DD-PBE0 on HSE06 geometries run on ZrHfO₄ (Pc), complex of a tungsten-on-hafnium substitution and a carbon-on-oxygen substitution, polar orthorhombic phase, Hf and Zr in alternate (001) planes, charge -1, spin 1/2, on the O site with 1 Hf and 2 Zr at a mean 2.11 Å, about C1 symmetry, nucleus: C with 1 W at 1.79 Å and 2 Zr at 2.15 to 2.22 Å, part of the defect, 1.79 Å from the atom with the most spin finished: ¹³C isotropic hyperfine parameter a_iso = -12.7 MHz, axial component b of the carbon-13 hyperfine tensor (A∥ = a + 2b) = 4.44 MHz, net spin within the atom's Voronoi cell = -0.061 electrons
r²SCAN+rVV10 on rev-vdW-DF2 geometries run on bare wurtzite ZnO(10-10), ordered monolayer of the phosphonic acid C6H2F5O3P (R-PO(OH)2 → RPO3H* + H*, R = pentafluorophenyl, H* on a surface anion), grafting density 3.98 molecules/nm², 2 per simulation cell (remark: this kind of calculation missed its lab check; such changes were mostly too negative; protons moved, so the layer isn't quite the equation's product) finished: work function shift ΔΦ on coating (vacuum-level step, excluding band bending) = 1.18 eV